| formula | space group | system | method | remark | result |
|---|---|---|---|---|---|
| C15 CaPt2 | Fd-3m | - | GGA-PBE | - | density of states within about 0.2 eV of the Fermi energy 0.703 states/eV per atom; polycrystalline shear modulus in the Voigt-Reuss-Hill approximation 58.82 GPa; Young's modulus (Voigt–Reuss–Hill average) 153.9 GPa; c11 194.9 GPa; c12 103.1 GPa; c44 69.45 GPa |
| selenium (Se) | C2/m | - | WC | doubtful: the k-mesh, or the interpolation on it, may be too coarse | density of states within about 0.2 eV of the Fermi energy 0.192 states/eV per atom; Fermi velocity averaged over the Fermi surface 6.174 10⁵ m/s |
| Hf₂P₃I₃ | Pm | (001) plane strained biaxially by +1.6% | DFT-LDA | - | density of states within about 0.2 eV of the Fermi energy 0.177 states/eV per atom |
| ZrTaNb2N4 | P4/mmm | - | GGA-PBEsol | - | density of states within about 0.2 eV of the Fermi energy 0.442 states/eV per atom |